At the DD-PBE0 on HSE06 geometries level, a Sc–F defect pair (Sc_Si–F_C) in 4H-SiC (P6₃mc) (4H polytype, charge -1, spin 1/2, on the hexagonal site of Si and the quasi-cubic site of C, about Cs symmetry, nucleus: C with 4 Si at 1.88 to 1.94 Å, 3.46 Å from the atom with the most spin, mean of 2 alike) shows a ¹³C Fermi contact term a of 40.0 MHz, a dipolar part of the ¹³C hyperfine interaction, (A∥ − A_iso)/2 of 3.38 MHz and a net spin within the atom's Voronoi cell of 0.046 electrons.